With optB86b-vdW, we obtain for Ti3GeC2 MAX phase a lattice constant a of 3.083 Å and a lattice constant c of 17.762 Å. Experiment gives it a = 3.08, c = 17.76 Å (MAX phase).
With vdW-DF-cx, we obtain for 1T-ZrS2 (P-3m1) an energy of formation of -1.6 eV/atom. As measured, ZrS2 (P-3m1) has a formation enthalpy of -577.4 kJ/mol (hexagonal, 298 K).